Calculations on one Nb atom on free-standing graphene with a four-atom vacancy (one C plus its three nearest neighbours removed) whose 6 rim atoms each carry one H with r2SCAN+rVV10 (remark: not checked against measurements; leaving the opening costs more; a lower state that displaces an atom of the sheet isn't counted) yield a barrier to pass through the sheet from its deepest site of 0.27 eV.
Calculations on single Co atom on freestanding 1T-SnS2 monolayer with one S vacancy in the top S layer with r2SCAN+rVV10 (remark: not checked against measurements) yield a barrier to pass through the sheet from its deepest site of 2.29 eV.
Calculations on single gallium adatom on suspended monolayer PtSe2 (1T polytype) without defects with rev-vdW-DF2 on r2SCAN+rVV10 geometries (remark: not checked against measurements) yield a barrier to pass through the sheet from its deepest site of 2.32 eV.
With rev-vdW-DF2 on r2SCAN+rVV10 geometries, we obtain for a single Co adatom on free-standing pristine monolayer 1H-WSe2 under 6% biaxial tensile strain (remark: not checked against measurements; may not be converged; assumes that the spin changes freely) a barrier to pass through the sheet from its deepest site of 1.19 eV.
Calculations on atomic nitrogen (one atom) on free-standing pristine ML 1H-WS2 with r2SCAN+rVV10 (remark: r2SCAN+rVV10 missed the one such barrier measured; bonds of the sheet break open; the atom probably desorbs more easily than it passes; a lower state that displaces an atom of the sheet isn't counted) yield a barrier to pass through the sheet from its deepest site of 1.48 eV.
With r2SCAN+rVV10, we obtain for one Al atom on free-standing pristine monolayer 1H-WSe2, at 6% biaxial tension (remark: not checked against measurements) a barrier to pass through the sheet from its deepest site of 2.20 eV.
Calculations on one Cr atom on free-standing monolayer GaS with one S vacancy in the upper face with rev-vdW-DF2 on r2SCAN+rVV10 geometries (remark: not checked against measurements) yield a barrier to pass through the sheet from its deepest site of 3.16 eV.
With r2SCAN+rVV10, we obtain for a single Rh adatom on free-standing pristine monolayer 1H-MoS2 under 6% biaxial tensile strain (remark: not checked against measurements) a barrier to pass through the sheet from its deepest site of 1.35 eV.